Computed values

DD-PBE0 on HSE06 geometries gives N on O's site next to Sb on Sn's site in rutile SnO2 (P42/mnm) (charge +1, spin 1/2, about Cs symmetry, nucleus: Sn with 5 O at 2.02 to 2.07 Å and 1 N at 2.14 Å, 2.14 Å from the atom with the most spin) (remark: the isotropic part lacks core polarization) an isotropic ¹¹⁹Sn hyperfine coupling a of 235 MHz and an axial ¹¹⁹Sn hyperfine coupling b (A∥ = a + 2b) of 8.26 MHz.